Relaxed structures from a DFT study of these cases:
- a Si vacancy with added H near the interface of HfO2/SiO2 on Si(001)
- a Si vacancy near the interface of HfO2/SiO2 on Si(001)

They can include metastable forms and reference structures, such as a clean host or a free molecule. Learned potentials proposed many of the starting structures, and made any amorphous part.

A periodic cell (H5Hf33O130Si121, charge -3), relaxed in r2SCAN:
289
Lattice="10.8885 0 0 0 10.8885 0 1.0762 -0.3654 37.9438" pbc="T T T"
O 2.813 2.739 0.106
O 8.278 8.114 0.16
Si 3.998 3.855 0.294
Si 9.427 9.264 0.271
Si 1.563 1.735 0.423
Si 1.969 7.05 0.39
Si 4.063 9.386 0.444
Si 7.167 6.974 0.502
Si 7.474 1.797 0.593
Si 9.138 3.57 0.627
Si 2.78 0.055 1.623
Si 0.198 8.143 1.551
Si 8.448 0.011 1.722
Si 5.625 2.779 1.656
Si 2.989 5.459 1.728
Si 8.258 5.385 1.804
Si 5.597 8.189 1.752
Si 0.065 2.753 1.858
Si 4.212 1.391 2.986
Si 9.73 6.798 3.011
Si 1.474 9.539 3.009
Si 1.514 4.156 3.082
Si 4.294 6.807 3.141
Si 6.994 9.569 3.062
Si 9.738 1.292 3.209
Si 6.866 4.107 3.167
Si 5.58 0.039 4.379
Si 2.869 2.736 4.392
Si 8.29 2.705 4.428
Si 0.156 5.487 4.444
Si 2.86 8.197 4.379
Si 8.354 8.164 4.387
Si 5.588 5.469 4.545
Si 0.207 10.835 4.51
Si 1.544 1.373 5.821
Si 6.936 1.363 5.79
Si 4.201 4.071 5.813
Si 9.662 4.088 5.776
Si 1.518 6.847 5.777
Si 7.002 6.833 5.825
Si 9.683 9.498 5.817
Si 4.227 9.561 5.752
Si 8.303 -0.004 7.138
Si 5.59 2.723 7.15
Si 2.845 5.462 7.125
Si 5.604 8.222 7.121
Si 2.906 0.022 7.17
Si 10.98 2.708 7.156
Si 8.331 5.431 7.185
Si 11.043 8.151 7.169
Si 4.224 6.845 8.445
Si 4.282 1.366 8.548
Si 1.462 4.108 8.467
Si 6.944 4.062 8.538
Si 9.684 6.807 8.547
Si 1.499 9.545 8.503
Si 6.961 9.555 8.533
Si 9.564 1.39 8.561
Si 10.984 -0.001 9.84
Si 2.87 2.785 9.788
Si 5.598 5.518 9.8
Si 2.873 8.17 9.844
Si 5.661 0.031 9.941
Si 11.008 5.414 9.896
Si 8.316 8.179 9.9
Si 8.131 2.654 10.034
Si 1.543 1.358 11.075
Si 4.178 4.231 11.122
Si 9.597 4.055 11.229
Si 1.497 6.822 11.205
Si 6.97 6.779 11.247
Si 4.301 9.489 11.179
Si 9.643 9.562 11.29
Si 6.708 1.345 11.638
H 5.072 3.396 11.962
Si 2.992 0.087 12.402
Si 11.052 2.654 12.425
Si 2.925 5.567 12.59
Si 5.674 8.175 12.627
Si 11.051 8.174 12.586
Si 8.248 5.372 12.655
Si 8.305 -0.018 12.771
Si 4.623 1.327 13.622
Si 1.578 4.011 13.683
Si 1.687 9.558 13.703
Si 9.716 6.755 13.912
Si 9.823 1.352 13.973
Si 6.932 3.936 14.004
Si 4.309 6.867 14.054
Si 7.033 9.439 14.181
Si 2.867 2.485 14.898
Si 0.677 0.195 15.115
Si 10.996 5.162 15.058
Si 5.092 10.42 15.13
Si 8.75 3.045 15.189
Si 3.324 8.751 15.178
Si 5.961 5.674 15.286
O 1.852 1.298 15.419
Si 8.263 7.799 15.463
O 9.947 4.072 15.752
O 7.057 6.773 15.838
H 0.912 5.848 16.1
O 3.175 3.256 16.323
H 5.307 0.025 16.526
O 8.24 2.211 16.525
O 11.335 10.354 16.588
O 5.169 5.349 16.699
O 2.556 8.663 16.675
O 8.966 8.078 16.947
Si 1.367 9.385 17.522
Si 2.667 3.325 17.854
Si 7.933 2.711 18.015
O 6.547 3.544 17.982
O 1.146 3.938 18.021
O 10.135 5.91 17.997
Si 5.357 4.626 18.106
Si 9.862 7.501 18.168
O 11.28 8.276 18.198
O 2.729 1.847 18.496
O 9.297 3.462 18.533
O 3.87 4.154 18.596
Si 10.591 4.47 18.607
O 2.042 10.218 18.747
O 7.538 1.478 18.966
O 5.932 5.578 19.299
Si 2.146 0.753 19.512
O 9.085 7.724 19.618
O 0.646 1.284 19.89
O 6.738 10.051 19.97
Si 7.612 0.52 20.242
O 10.818 4.712 20.195
O 9.211 0.228 20.423
Si 6.413 5.175 20.791
O 3.013 0.625 20.869
Si 10.458 1.028 21.038
O 7.869 4.535 21.062
Si 9.248 7.974 21.21
Hf 6.042 8.784 21.289
O 5.324 4.141 21.448
O 6.411 6.641 21.512
O 7.168 1.178 21.642
O 10.401 8.946 21.605
O 3.298 5.75 21.682
Hf 9.775 4.462 21.779
O 10.072 2.408 21.882
O 4.182 8.226 21.864
O 7.899 8.54 22.031
O 9.374 6.564 22.07
O 2.875 3.151 22.177
Si 3.931 4.356 22.206
O 1.587 7.689 22.153
O 11.102 0.28 22.329
Si 3.054 7.184 22.369
O 5.48 10.24 22.559
Hf 3.19 1.049 22.799
O 11.314 4.802 23.137
Hf 0.736 9.237 23.122
Hf 7.614 6.621 23.316
O 2.629 9.957 23.265
Hf 6.642 0.836 23.525
O 4.978 1.952 23.534
O 1.61 1.818 23.742
O 6.489 5.006 23.829
Hf 10.464 1.546 23.939
O 3.884 4.579 23.87
O 8.881 4.866 23.947
O 8.444 1.996 24.001
O 3.381 7.206 24.043
O 5.915 7.61 24.03
Hf 4.474 9.205 24.118
Hf 1.876 3.822 24.177
Hf 10.452 6.033 24.718
O 11.485 7.835 24.655
O 10.665 10.611 24.729
O 8.75 7.457 24.771
O 6.236 10.145 24.898
O 3.743 0.348 25.031
Hf 7.52 3.605 25.009
Hf 5.066 5.938 24.991
O 11.011 3.078 25.256
O 6.602 1.682 25.535
O 1.401 5.491 25.453
Hf 4.539 2.219 25.657
O 2.713 3.035 25.929
O 5.611 4.035 25.96
Hf 2.171 7.328 26.014
O 3.733 8.771 26.022
O 6.713 6.301 26.324
O 3.775 6.035 26.514
O 8.61 9.793 26.517
O 9.818 6.013 26.598
Hf 6.783 -0.226 26.762
Hf 8.314 7.62 26.767
Hf 10.528 10.431 26.782
O 1.473 0.789 26.863
O 8.016 3.776 26.903
O 1.294 9.134 26.865
Hf 3.057 10.493 26.881
O 9.942 1.467 27.039
Hf 0.952 2.724 27.151
O 4.74 0.933 27.339
O 6.55 8.805 27.569
Hf 6.52 4.937 27.882
O 9.991 7.97 28.005
O 1.946 6.913 28.069
O 7.289 1.15 28.196
O 10.4 3.93 28.205
O 2.235 3.813 28.333
Hf 8.884 2.51 28.368
O 4.891 3.756 28.509
Hf 3.403 5.48 28.5
O 8.043 6.187 28.542
Hf 9.972 5.874 28.727
O 5.235 6.428 28.849
O 2.773 9.736 28.867
O 10.626 10.35 28.875
Hf 0.847 8.531 28.97
Hf 5.592 1.908 29.153
O 0.923 1.884 29.359
O 7.298 3.486 29.39
Hf 5.775 8.354 29.378
O 5.414 10.506 29.641
O 3.728 1.528 29.877
O 11.064 6.96 30.111
Hf 2.357 2.989 30.199
O 9.277 1.897 30.273
O 2.893 5.144 30.388
O 7.38 8.221 30.378
Hf 3.613 10.386 30.508
Hf 10.896 0.507 30.58
O 9.533 4.673 30.746
O 4.414 8.5 30.896
O 0.916 9.378 30.889
O 5.846 2.527 31.228
Hf 7.917 3.258 31.378
O 1.947 0.873 31.597
O 1.051 3.7 31.66
Si 7.707 8.419 31.944
Si 10.57 4.513 31.964
O 3.5 3.399 32.067
O 7.067 4.945 32.07
Hf 11.159 7.885 32.137
O 9.166 7.855 32.204
O 9.876 0.113 32.279
O 2.386 7.232 32.258
O 7.46 9.967 32.32
Si 4.832 2.618 32.505
Hf 2.505 5.2 32.458
O 7.801 1.724 32.62
O 11.23 5.829 32.619
O 3.206 9.854 32.701
O 6.499 7.605 32.765
Si 8.404 0.268 32.925
O 4.257 1.132 32.872
O 4.719 5.961 32.937
Si 2.743 0.493 32.987
Hf 4.047 7.97 32.955
O 9.756 3.608 33.075
Si 6.368 5.95 33.091
O 5.427 3.329 33.847
O 11.169 8.737 33.929
O 1.911 0.794 34.302
O 2.437 5.218 34.42
O 8.251 0.089 34.548
O 7.171 5.839 34.505
Si 9.967 3.452 34.738
O 3.405 7.632 34.812
O 11.493 2.893 35.068
O 9.234 7.473 35.231
O 3.467 2.546 35.312
O 8.767 2.525 35.254
O 9.62 4.927 35.287
Si 1.938 1.961 35.446
Si 5.093 2.81 35.38
Si 2.429 6.469 35.446
Si 10.73 8.15 35.364
O 6.179 1.58 35.51
Si 8.462 6.069 35.484
Si 7.793 1.256 35.572
O 11.803 6.99 35.703
O 5.41 3.811 36.623
O 10.78 9.222 36.608
O 1.839 1.263 36.898
O 2.837 5.903 36.91
O 7.828 6.001 36.972
O 8.129 0.795 37.067
H 10.686 3.622 37.231
H 5.786 9.596 37.174
O 4.058 7.89 37.883

A periodic cell (H5Hf33O130Si121, charge -3), relaxed in r2SCAN:
289
Lattice="10.8885 0 0 0 10.8885 0 1.0762 -0.3654 37.9438" pbc="T T T"
O 2.851 2.734 0.096
O 8.318 8.114 0.154
Si 4.031 3.858 0.281
Si 9.461 9.271 0.258
Si 1.595 1.738 0.415
Si 2.006 7.055 0.377
Si 4.101 9.391 0.423
Si 7.2 6.98 0.495
Si 7.512 1.809 0.572
Si 9.176 3.581 0.605
Si 0.241 8.151 1.536
Si 2.823 0.058 1.611
Si 5.672 2.789 1.637
Si 8.483 0.023 1.704
Si 3.03 5.466 1.712
Si 5.634 8.199 1.74
Si 0.103 2.767 1.846
Si 8.303 5.391 1.79
Si 4.272 1.391 2.966
Si 9.783 6.797 2.995
Si 1.526 9.534 2.997
Si 7.036 9.577 3.043
Si 6.926 4.101 3.149
Si 1.564 4.159 3.067
Si 4.344 6.804 3.126
Si 9.784 1.294 3.186
Si 5.63 0.039 4.372
Si 2.928 2.742 4.372
Si 8.344 2.705 4.421
Si 0.214 5.492 4.434
Si 2.911 8.189 4.376
Si 8.404 8.173 4.365
Si 5.646 5.47 4.529
Si 0.255 10.839 4.489
Si 4.279 9.555 5.744
Si 1.599 1.378 5.786
Si 6.98 1.371 5.782
Si 4.248 4.087 5.801
Si 9.723 4.095 5.765
Si 7.051 6.848 5.799
Si 1.564 6.851 5.782
Si 9.729 9.507 5.801
Si 8.358 0.005 7.129
Si 5.635 2.733 7.14
Si 11.086 2.731 7.131
Si 2.904 5.478 7.137
Si 5.653 8.21 7.119
Si 2.942 0.019 7.151
Si 8.391 5.457 7.155
Si 11.09 8.164 7.168
Si 4.308 1.366 8.514
Si 9.699 1.38 8.504
Si 1.563 4.099 8.49
Si 7.004 4.096 8.492
Si 4.294 6.832 8.477
Si 9.746 6.806 8.548
Si 1.561 9.535 8.511
Si 7.015 9.55 8.514
Si 2.989 2.797 9.838
Si 5.618 5.444 9.835
Si 5.698 0.047 9.889
Si 11.059 -0.002 9.854
Si 8.264 2.673 9.892
Si 11.095 5.423 9.893
Si 2.947 8.177 9.868
Si 8.361 8.182 9.892
Si 1.611 1.373 11.092
Si 4.494 3.964 11.248
Si 9.667 4.049 11.189
Si 1.6 6.789 11.234
Si 6.973 6.799 11.215
Si 4.345 9.546 11.206
Si 9.666 9.58 11.291
Si 6.773 1.52 11.377
Si 11.086 2.653 12.432
Si 3.032 0.122 12.471
Si 3.067 5.414 12.539
Si 8.334 5.439 12.57
Si 5.685 8.18 12.633
Si 11.098 8.175 12.596
Si 8.225 0.064 12.691
H 6.168 3.144 13.646
Si 1.616 3.997 13.697
Si 1.691 9.591 13.738
Si 4.497 1.347 13.854
Si 9.796 1.32 13.922
Si 9.74 6.775 13.937
Si 4.261 6.866 14.022
Si 7.122 4.186 14.164
Si 6.992 9.509 14.163
Si 2.738 2.417 15.015
Si 11.037 5.17 15.057
Si 0.591 0.172 15.158
Si 8.842 2.992 15.234
Si 3.283 8.714 15.212
Si 5.032 10.379 15.234
Si 5.89 5.817 15.345
Si 8.26 7.876 15.453
O 1.588 1.387 15.609
O 10.006 4.052 15.755
O 7.022 6.887 15.847
H 0.927 5.851 16.121
O 3.112 3.272 16.38
O 8.28 2.18 16.554
O 11.233 10.252 16.586
H 5.323 -0.161 16.662
O 5.125 5.443 16.748
O 2.491 8.602 16.698
O 8.966 8.11 16.946
Si 1.314 9.351 17.538
Si 2.634 3.344 17.913
O 6.523 3.565 17.877
Si 7.902 2.725 18.018
O 10.083 5.914 17.989
O 1.115 3.958 18.082
Si 5.337 4.64 18.112
Si 9.822 7.505 18.182
O 11.248 8.258 18.27
O 2.717 1.874 18.567
O 9.254 3.484 18.552
O 3.859 4.173 18.625
Si 10.551 4.492 18.632
O 2.007 10.236 18.716
O 7.461 1.528 18.993
O 5.955 5.549 19.312
Si 2.114 0.745 19.528
O 9.022 7.714 19.622
O 0.613 1.273 19.901
O 6.7 10.065 19.971
Si 7.569 0.537 20.245
O 10.767 4.753 20.215
O 9.169 0.247 20.401
Si 6.396 5.167 20.818
O 2.968 0.589 20.891
Si 10.417 1.026 21.042
O 7.844 4.522 21.102
Si 9.216 7.971 21.211
Hf 6.016 8.787 21.289
O 5.299 4.135 21.459
O 6.387 6.64 21.522
O 10.381 8.937 21.582
O 7.141 1.18 21.655
O 3.274 5.742 21.689
Hf 9.749 4.461 21.807
O 10.048 2.41 21.886
O 4.159 8.221 21.871
O 7.872 8.547 22.037
O 9.344 6.569 22.082
O 2.854 3.14 22.184
Si 3.906 4.348 22.216
O 1.563 7.683 22.153
O 11.038 0.267 22.337
Si 3.03 7.178 22.373
O 5.453 10.237 22.564
Hf 3.17 1.041 22.815
O 11.297 4.802 23.15
Hf 0.705 9.228 23.117
Hf 7.591 6.625 23.327
O 2.594 9.947 23.276
Hf 6.621 0.83 23.536
O 4.967 1.953 23.54
O 1.577 1.806 23.739
O 6.469 5.005 23.833
Hf 10.436 1.536 23.949
O 3.861 4.573 23.878
O 8.42 1.993 24.006
O 8.861 4.866 23.959
O 3.357 7.2 24.047
O 5.891 7.608 24.04
Hf 4.449 9.198 24.119
Hf 1.854 3.808 24.186
Hf 10.434 6.029 24.727
O 11.465 7.829 24.654
O 10.64 10.6 24.736
O 8.732 7.458 24.78
O 6.209 10.138 24.905
O 3.719 0.346 25.023
Hf 7.497 3.602 25.012
Hf 5.046 5.933 24.995
O 10.99 3.072 25.263
O 6.583 1.675 25.544
O 1.381 5.486 25.465
Hf 4.517 2.216 25.655
O 2.689 3.027 25.939
O 5.591 4.032 25.966
Hf 2.152 7.325 26.014
O 3.714 8.768 26.025
O 6.696 6.296 26.328
O 3.757 6.034 26.518
O 8.587 9.791 26.523
O 9.798 6.01 26.606
Hf 6.761 -0.229 26.766
Hf 8.293 7.617 26.773
Hf 10.507 10.422 26.785
O 1.449 0.782 26.863
O 7.999 3.773 26.903
O 1.274 9.128 26.865
Hf 3.036 10.493 26.878
O 9.922 1.46 27.041
Hf 0.933 2.719 27.158
O 4.722 0.912 27.338
O 6.522 8.802 27.568
Hf 6.503 4.931 27.885
O 9.972 7.97 28.008
O 1.931 6.911 28.072
O 7.273 1.144 28.2
O 10.381 3.926 28.207
O 2.216 3.815 28.337
Hf 8.866 2.506 28.367
O 4.874 3.746 28.512
Hf 3.386 5.479 28.501
O 8.025 6.184 28.546
Hf 9.955 5.871 28.73
O 5.221 6.42 28.851
O 2.759 9.731 28.861
O 10.612 10.347 28.879
Hf 0.833 8.527 28.968
Hf 5.578 1.901 29.153
O 0.917 1.881 29.359
O 7.286 3.484 29.391
Hf 5.765 8.345 29.381
O 5.401 10.496 29.643
O 3.716 1.519 29.876
O 11.053 6.957 30.111
Hf 2.352 2.986 30.198
O 9.268 1.895 30.271
O 2.887 5.141 30.391
O 7.376 8.218 30.375
Hf 3.598 10.376 30.504
Hf 10.89 0.504 30.579
O 9.526 4.671 30.746
O 4.4 8.489 30.891
O 0.917 9.374 30.887
O 5.84 2.517 31.224
Hf 7.91 3.253 31.376
O 1.941 0.868 31.599
O 1.047 3.695 31.658
Si 7.704 8.417 31.941
Si 10.565 4.508 31.961
O 3.496 3.393 32.067
O 7.065 4.942 32.069
Hf 11.158 7.879 32.132
O 9.165 7.857 32.204
O 9.871 0.109 32.276
O 2.383 7.224 32.258
O 7.454 9.965 32.316
Si 4.829 2.61 32.502
Hf 2.501 5.193 32.459
O 7.796 1.721 32.62
O 11.227 5.823 32.617
O 3.203 9.848 32.698
O 6.497 7.602 32.762
Si 8.399 0.264 32.922
O 4.255 1.126 32.872
O 4.72 5.956 32.94
Si 2.741 0.486 32.986
Hf 4.046 7.964 32.951
O 9.755 3.601 33.072
Si 6.37 5.947 33.091
O 5.434 3.322 33.84
O 11.181 8.732 33.923
O 1.916 0.788 34.305
O 2.438 5.214 34.42
O 8.253 0.082 34.543
O 7.18 5.84 34.502
Si 9.974 3.448 34.734
O 3.407 7.632 34.809
O 11.501 2.889 35.062
O 9.246 7.473 35.226
O 3.476 2.547 35.307
O 8.775 2.521 35.251
O 9.629 4.924 35.281
Si 1.948 1.959 35.442
Si 5.103 2.807 35.373
Si 2.436 6.467 35.443
Si 10.742 8.149 35.358
O 6.187 1.576 35.51
Si 8.474 6.069 35.478
Si 7.801 1.252 35.568
O 11.811 6.987 35.706
O 5.429 3.816 36.608
O 10.801 9.229 36.595
O 1.86 1.264 36.897
O 2.857 5.904 36.903
O 7.849 6.006 36.97
O 8.148 0.788 37.059
H 10.742 3.635 37.216
H 5.824 9.597 37.151
O 4.1 7.89 37.867

A periodic cell (H5Hf33O130Si121, charge -2, net moment 1 μB), relaxed in r2SCAN:
289
Lattice="10.8885 0 0 0 10.8885 0 1.0762 -0.3654 37.9438" pbc="T T T"
O 2.878 2.736 0.096
O 8.345 8.113 0.152
Si 4.056 3.863 0.28
Si 9.484 9.274 0.257
Si 1.621 1.742 0.418
Si 2.03 7.061 0.376
Si 4.13 9.392 0.417
Si 7.225 6.98 0.494
Si 7.534 1.804 0.567
Si 9.207 3.584 0.6
Si 0.269 8.16 1.539
Si 2.857 0.06 1.613
Si 5.699 2.791 1.642
Si 8.509 0.026 1.712
Si 3.053 5.472 1.716
Si 5.661 8.204 1.744
Si 8.337 5.395 1.79
Si 0.132 2.776 1.851
Si 4.302 1.393 2.977
Si 9.813 6.804 2.999
Si 1.56 9.54 3.002
Si 1.589 4.168 3.078
Si 4.371 6.81 3.132
Si 7.062 9.582 3.053
Si 9.815 1.301 3.193
Si 6.957 4.106 3.153
Si 5.662 0.045 4.39
Si 8.384 2.717 4.446
Si 2.962 2.752 4.385
Si 2.944 8.2 4.396
Si 8.434 8.175 4.375
Si 0.29 -0.04 4.499
Si 0.244 5.505 4.45
Si 5.673 5.464 4.532
Si 1.643 1.384 5.797
Si 7.017 1.378 5.797
Si 4.279 4.094 5.823
Si 9.769 4.101 5.792
Si 7.087 6.832 5.8
Si 1.6 6.856 5.801
Si 9.769 9.507 5.804
Si 4.315 9.566 5.771
Si 8.407 0.012 7.128
Si 5.688 8.188 7.12
Si 2.985 0.04 7.185
Si 5.666 2.74 7.16
Si 0.274 2.752 7.15
Si 2.939 5.487 7.169
Si 8.417 5.456 7.179
Si 0.237 8.172 7.184
Si 9.781 1.38 8.486
Si 7.013 4.104 8.526
Si 4.327 6.84 8.514
Si 1.601 9.545 8.526
Si 7.067 9.521 8.477
Si 4.343 1.403 8.564
Si 1.629 4.111 8.552
Si 9.778 6.809 8.555
Si 5.721 -0.03 9.828
Si 8.391 2.713 9.843
Si 11.124 0.019 9.874
Si 3.076 2.851 9.95
Si 11.124 5.444 9.917
Si 5.649 5.467 9.897
Si 2.976 8.203 9.899
Si 8.406 8.191 9.891
Si 1.653 1.411 11.132
Si 7.098 1.268 11.193
Si 9.682 4.101 11.226
Si 7.014 6.838 11.227
Si 4.364 9.582 11.247
Si 1.604 6.831 11.254
Si 9.746 9.557 11.282
Si 4.497 4.127 11.443
H 6.146 2.124 11.938
Si 11.075 2.664 12.444
Si 3.111 0.217 12.528
Si 8.273 5.432 12.61
Si 2.986 5.509 12.624
Si 5.678 8.181 12.645
Si 11.143 8.21 12.613
Si 8.334 -0.054 12.719
Si 1.549 4.024 13.744
Si 1.711 9.681 13.74
Si 6.748 4.024 13.816
Si 9.75 1.362 13.938
Si 9.714 6.832 13.89
Si 4.503 1.492 13.986
Si 4.241 6.92 14.077
Si 6.953 9.497 14.186
Si 10.876 5.171 15.027
Si 2.672 2.454 15.065
Si 8.555 3.048 15.061
Si 0.548 0.226 15.165
Si 5.885 5.711 15.247
Si 3.275 8.784 15.23
Si 5.032 10.449 15.272
Si 8.213 7.838 15.432
O 9.708 4.126 15.604
O 1.522 1.434 15.685
O 7.063 6.733 15.771
H 0.728 5.774 16.162
O 8.004 2.317 16.442
O 3.056 3.333 16.41
O 11.165 10.248 16.557
H 5.374 -0.161 16.705
O 5.182 5.308 16.689
O 2.454 8.628 16.702
O 8.875 8.104 16.949
Si 1.251 9.36 17.509
Si 2.567 3.406 17.928
Si 7.819 2.718 17.977
O 9.988 5.925 18.017
O 6.408 3.493 18.148
O 1.032 3.978 18.07
Si 5.276 4.648 18.129
Si 9.754 7.521 18.172
O 11.187 8.267 18.25
O 9.194 3.463 18.48
O 2.666 1.938 18.598
O 3.769 4.267 18.644
Si 10.464 4.49 18.606
O 1.932 10.27 18.684
O 7.556 1.412 18.888
O 5.88 5.635 19.294
Si 2.037 0.773 19.487
O 8.98 7.755 19.635
O 11.419 1.287 19.876
O 6.665 10.061 19.974
Si 7.534 0.539 20.219
O 10.689 4.719 20.199
O 9.109 0.223 20.523
Si 6.351 5.193 20.774
O 2.89 0.588 20.859
Si 10.385 1.03 21.055
O 7.8 4.548 21.078
Si 9.175 7.989 21.219
Hf 5.987 8.78 21.27
O 5.261 4.154 21.429
O 6.348 6.649 21.525
O 7.027 1.24 21.589
O 10.327 8.955 21.636
O 3.229 5.763 21.667
Hf 9.694 4.465 21.792
O 10.02 2.412 21.909
O 4.138 8.234 21.914
O 9.308 6.577 22.083
O 7.824 8.554 22.052
O 2.814 3.154 22.161
Si 3.866 4.365 22.177
O 1.534 7.705 22.154
O 11.078 0.293 22.331
Si 2.995 7.186 22.374
O 5.406 10.256 22.549
Hf 3.106 1.039 22.75
O 11.265 4.814 23.139
Hf 0.682 9.244 23.126
Hf 7.558 6.619 23.316
O 2.582 9.962 23.288
Hf 6.559 0.858 23.477
O 4.871 1.943 23.549
O 1.577 1.825 23.746
O 3.826 4.591 23.843
O 6.446 4.992 23.825
Hf 10.422 1.551 23.941
O 8.39 1.978 23.989
O 8.835 4.865 23.959
O 3.324 7.198 24.051
O 5.863 7.599 24.059
Hf 4.437 9.189 24.102
Hf 1.825 3.837 24.161
Hf 10.409 6.039 24.712
O 11.443 7.838 24.663
O 10.62 10.612 24.728
O 8.706 7.452 24.777
O 6.209 10.155 24.865
Hf 7.487 3.602 25.005
Hf 5.02 5.916 24.983
O 3.703 0.337 25.065
O 10.978 3.076 25.256
O 6.555 1.676 25.514
O 1.357 5.487 25.456
Hf 4.517 2.196 25.686
O 2.698 3.021 25.897
O 5.57 4.009 25.944
Hf 2.141 7.321 26.001
O 3.701 8.773 26.017
O 6.682 6.276 26.328
O 3.739 6.022 26.507
O 8.592 9.774 26.508
O 9.773 6.003 26.597
Hf 6.809 -0.231 26.722
O 1.445 0.778 26.849
Hf 8.284 7.588 26.765
Hf 10.512 10.423 26.779
O 7.98 3.758 26.901
O 1.271 9.127 26.864
Hf 3.015 10.477 26.892
O 9.913 1.454 27.032
Hf 0.93 2.72 27.146
O 4.678 0.913 27.345
O 6.474 8.84 27.543
Hf 6.496 4.92 27.889
O 9.962 7.953 28.008
O 1.93 6.91 28.065
O 7.25 1.143 28.169
O 10.377 3.919 28.192
O 2.223 3.803 28.315
Hf 8.864 2.5 28.368
O 4.887 3.697 28.481
Hf 3.371 5.48 28.492
O 8.014 6.174 28.545
Hf 9.946 5.862 28.736
O 5.212 6.41 28.842
O 2.767 9.723 28.863
O 10.609 10.339 28.868
Hf 0.823 8.518 28.969
Hf 5.583 1.885 29.192
O 0.915 1.876 29.346
O 7.289 3.473 29.398
Hf 5.753 8.349 29.375
O 5.399 10.507 29.661
O 3.712 1.517 29.887
O 11.056 6.943 30.102
Hf 2.347 2.983 30.194
O 9.267 1.882 30.261
O 2.888 5.124 30.378
O 7.369 8.222 30.355
Hf 3.591 10.375 30.518
Hf 10.89 0.496 30.577
O 9.533 4.666 30.733
O 4.399 8.487 30.882
O 0.914 9.367 30.878
O 5.842 2.506 31.229
Hf 7.919 3.25 31.388
O 1.933 0.861 31.6
O 1.048 3.69 31.652
Si 7.704 8.411 31.925
Si 10.569 4.507 31.955
O 3.499 3.389 32.062
O 7.066 4.934 32.067
Hf 11.16 7.874 32.137
O 2.39 7.217 32.249
O 9.166 7.849 32.178
O 9.874 0.1 32.269
O 7.459 9.958 32.304
Si 4.826 2.602 32.508
Hf 2.507 5.188 32.463
O 7.801 1.71 32.612
O 11.23 5.82 32.612
O 6.499 7.595 32.743
O 3.196 9.841 32.692
Si 8.402 0.253 32.919
O 4.249 1.116 32.864
O 4.723 5.951 32.937
Si 2.734 0.48 32.99
Hf 4.049 7.958 32.953
O 9.752 3.598 33.058
Si 6.373 5.943 33.09
O 5.44 3.313 33.838
O 11.183 8.729 33.918
O 1.918 0.783 34.311
O 2.44 5.213 34.417
O 8.255 0.074 34.538
O 7.185 5.844 34.498
Si 9.979 3.445 34.727
O 3.409 7.63 34.802
O 11.507 2.888 35.05
O 8.779 2.516 35.235
O 9.253 7.474 35.218
O 3.484 2.545 35.3
O 9.633 4.923 35.266
Si 1.955 1.961 35.445
Si 5.112 2.803 35.377
Si 2.44 6.465 35.445
Si 10.747 8.15 35.359
O 6.196 1.571 35.511
Si 8.482 6.069 35.475
Si 7.809 1.246 35.564
O 11.815 6.985 35.701
O 5.446 3.818 36.602
O 10.814 9.232 36.59
O 1.872 1.274 36.903
O 2.871 5.908 36.901
O 7.866 6.006 36.969
O 8.173 0.789 37.052
H 5.854 9.595 37.144
H 10.755 3.626 37.202
O 4.129 7.89 37.86
